Calculated properties

TaSiC₂ (space group P6₃mc, hexagonal)
functional: r2SCAN meta-GGA
average DOS within approximately ±0.4 eV of the Fermi level: 0.342 states/eV per atom

AlY₃F₁₂ (space group Im-3m, cubic)
functional: DFT (PBEsol)
electron effective mass: 0.62 m_e

PtTaHfSe₆ (space group Cm, monoclinic), two-dimensional crystal, layer count 2
functional: r²SCAN+rVV10
remark: doubtful
workfunction: 4.70 eV

CuPt-ordered InP₀.₅As₀.₅, (11-20) facet, film 6.3 angstroms in thickness
functional: r2SCAN meta-GGA
calculated direct gap Eg,dir: 1.126 eV